Computed values

a Ga vacancy near the Al2O3/In0.5Ga0.5As(110) interface (5.0 Å into the In0.5Ga0.5As from interface 1, the upper (110) face of In0.5Ga0.5As against Al2O3, site bonded to 4 As) was studied in DFT-r2SCAN (remark: one site in one model; one charge is only metastable; includes a wider rearrangement of the stack; the defect moves or rebonds away from this site; not converged with the cell's size; the same calculation in HSE06 missed its lab check), where its +1/-3 trap level above the In0.5Ga0.5As valence band edge equals 0.22 eV.